First-principles data

NaMg4LaSb4 (P2/m)
functional: DFT (PBEsol)
average Sb-site bond length (7 nearest neighbors): 3.042 Å